First-principles data

MgCoPtSi2 [C2/m], superlattice period 1 + 1 / r2SCAN / E_f -0.4 eV/atom
MgZnC [F-43m], superlattice period 1 + 1 / PBEsol / density 4.694 g/cc / average nearest-neighbor distance ⟨dNN⟩ 2.269 angstrom / lattice parameter a 5.240 angstrom / average nearest-neighbor distance around Mg (CN = 4) 2.269 angstrom / average nearest-neighbor distance around Zn (CN = 4) 2.269 angstrom
ordered Ba0.5Sr0.5Se2Te [P21], superlattice period 2 + 2 / WC / computed energy gap 1.0 eV
La4Au3Ga [Pmm2] / r2SCAN / cell volume per atom 28 Å^3/atom
Hf4Ir3Rh3 [Cmme], superlattice period 2 + 2 / r2SCAN / cell volume per atom 17 Å^3/atom
3R-tantalum(IV) sulfide / rev-vdW-DF2 / DOS near EF (about ±0.4 eV) 0.637 states/eV per atom
Ba2PtAu [R3m] / PET-OMat-S (machine-learned potential) / bulk modulus B 14 GPa
stannic oxide [P42/nmc] / BEEF-vdW / computed energy gap 0.8 eV [experiment: SnO2 (P42/mnm): band gap 3.6 eV (bulk)]
ordered Sr0.5Ca0.5GeO3 [P4/mmm], superlattice period 1 + 1 / r2SCAN / CBM effective mass 0.21 m0
YLu [P-6m2], superlattice period 1 + 1 / r2SCAN / density 7.005 g/cc / average nearest-neighbor distance ⟨dNN⟩ 3.479 angstrom / lattice parameter a 3.596 angstrom / lattice parameter c 5.584 angstrom / average nearest-neighbor distance around Lu (CN = 12) 3.538 angstrom / average nearest-neighbor distance around Y (CN = 12) 3.538 angstrom
NiIrGe2 [P21/c], superlattice period 2 + 2 / PBEsol / cell volume per atom 14 Å^3/atom
ordered Zr0.5Ti0.5MnCo [Imm2], superlattice period 1 + 1 / PET-OMat-S (machine-learned potential) / bulk modulus B 139 GPa
NiAs-type titanium(II) sulfide / WC / DOS near EF (about ±0.4 eV) 0.642 states/eV per atom
PdPtAuZn [P4/mmm], superlattice period 1 + 1 / PET-MAD-S 1.6 (machine-learned potential) / cell volume per atom 15 Å^3/atom
tetragonal chromium monoboride [I41/amd] / PBEsol / lattice parameter a 2.893 angstrom / lattice parameter c 15.54 angstrom / density 6.416 g/cc / average nearest-neighbor distance ⟨dNN⟩ 1.953 angstrom / average nearest-neighbor distance around Cr (CN = 7) 2.166 angstrom [experiment: a = 2.94, c = 15.72 Å (MoB type (low-temperature modification)), density 6200 kg/m³ (tetragonal)]
Ta6AgAu [P4/mmm], superlattice period 1 + 1 / BEEF-vdW / E_f 0.1 eV/atom